DFT results

ωB97M-V/SMD//B3LYP-D4 run on the aqueous cleavage of the Si-N bond of Si(NH2)2F-NHSiH3 (a cluster model of silicon nitride) by water, 3 further explicit waters, in pure water, associative path (remark: this method missed its lab check; the vibrations don't confirm a saddle) finished: relative electronic energy of the Si–N bond-breaking transition state TS5 (separated reactants as zero) = -35.1 kJ/mol